Simulation summary

HSE06 (relaxed in HSE06) run on V_O-2H complex in a-InGaO with In:Ga = 1:2 (remark: a learned potential made the glass; not checked against measurements; only 4 of 8 sites gave a value; a larger cell would probably lower r2SCAN's barrier at some sites) finished: s.d. among sites of the barrier for the easiest single hop taking two metal-bound hydrogen atoms to one metal-bound hydrogen atom and an OH group (defect charge 0) = 0.24 eV, site-to-site standard deviation of the minimum single-hop activation energy for 2 M–H → H2 (q = 0) = 0.51 eV
DFT (r2SCAN) run on interstitial O in amorphous InGaZnO4 (cooling rate of 270 × 10¹² K/s) (remark: a learned potential made the glass; not checked against measurements; it may sooner change its charge at most sites; a lower hop is often missed) finished: standard deviation over sites of the lowest single-hop barrier (charge 0, the O-O bond passes to another pair of O) = 0.19 eV